First-principles data

Ge(111) surface with each topmost Ge atom bonded to one H atom, etch step (*Ge)3GeH + H2(g) → (*Ge)2GeH2 + *GeH (H2 breaking the Ge-Ge back bond), 1.25 nm² cell by r²SCAN+rVV10 -> length of the new Ge-H bond in the product (shorter of two) 1.53 Å, length of the new Ge-H bond in the product (longer of two) 1.54 Å